Calculated properties

- orthorhombic Fe5NiAl6 (010) surface (Cmmm), 18.1 Å film: EAM (force field) surface energy 1.25 J/m2
- trigonal CdZn3S2Te2 (P3m1): HSE06 hybrid DFT calculated band gap 1.27 eV
- tetragonal Co2AuS4 (I4_1/amd), substitutional manganese on the gold site, 1 in 4: HSE06 hybrid DFT electronic density of states near the Fermi level (within about 0.4 eV) 0.250 states/eV per atom, spin polarization P close to the Fermi level 10.84 %, total magnetization of the cell 4.194 μ_B, maximum local spin moment 4.218 μ_B
- HfZrVS6 (Cm), sheet, 2 layers: r²SCAN+D3(BJ) net magnetization 0.11 μB/atom
- orthorhombic BaZn2Al5 (100) surface (Immm), 4.2 Å film: r2SCAN meta-GGA calculated band gap 0.00 eV
- tetragonal CuGa5 (I4/mcm), neutral gallium vacancy (10-fold site), 24-atom cell: TM (remark: doubtful) electronic density of states near the Fermi level (within about 0.4 eV) 0.282 states/eV per atom
- AgGa2Se4 (I-4), Zn substituting for Ga (site 2 of 2), 1 in 10: MACE-MPA-0 (machine-learned potential) ΔE_sub 1.00 eV
- orthorhombic SiGe (Pnnm): HSEsol calculated Eg^dir 1.199 eV
- La3Zn2Al (P4/mmm), (110) surface, 13.0 Å film: r2SCAN meta-GGA electron work function 3.03 eV
- tetragonal V7Ru (100) surface (I4/mmm), 6.3 Å film: DFT (PBEsol) electronic density of states near the Fermi level (within about 0.2 eV) 1.335 states/eV per atom
- tetragonal Rh2Cu3Ni3Pd4 (I4/mmm): PET-OMat-S (machine-learned potential) bulk modulus B0 170 GPa
- LiSc2NbO6 (R3), W substituting for Nb, 1 in 4: r²SCAN+D3(BJ)-ATM total magnetization of the cell 1 μ_B
- orthorhombic SrSnS2 (Pmn2_1): HISS calculated band gap 1.04 eV
- Ni3Fe4Cu (Cmmm): DFT (PBEsol) electronic density of states near the Fermi level (within about 0.4 eV) 0.805 states/eV per atom, spin polarization P close to the Fermi level -38.18 %, modulus of rigidity (Hill average) 95.07 GPa, Young's modulus (Voigt–Reuss–Hill average) 246.4 GPa, max. Γ phonon freq. (computed cell) 297.9 cm⁻¹, maximum local spin moment 2.577 μ_B
- tetragonal TaP (I4_1md), substitutional bismuth on the phosphorus site, 1 in 18: r²SCAN+SOC (remark: doubtful: it includes the strain energy of another functional's geometry) ΔE_sub 4.60 eV
- AcPtI, sheet: HSE06 hybrid DFT ionization energy 5.05 eV